amorphous HfO<sub>2</sub> surface with an OH density of 6.7 nm⁻², reaction O-H* + Mo(PhEt)2 → O-Mo(PhEt)(PhEt·H)* (Mo(PhEt)2 = bis(ethylbenzene)molybdenum), 1.19 nm² cell, gas at 10 Pa; transition-state theory on ωB97M-V//r2SCAN+rVV10 (remark: r2SCAN+rVV10 missed its lab check on sticking probabilities; a lower path may exist; crowded by its periodic images; one patch of a glass that a learned potential made); Arrhenius activation energy of the reaction from the adsorbed state at 250 °C: 1.95 eV; log10(k/s⁻¹) from the adsorbed state at 250 °C: -6.9; lg(k<sub>rev</sub>/s⁻¹), T = 250 °C: 0.2; log10 of the forward turnover frequency in s⁻¹ at 250 °C, neglecting the reverse reaction: -7.2